Q: What does DFT-PBEsol give for Zr3Hf (Pm-3m)?
A: The bulk modulus B is 100 GPa.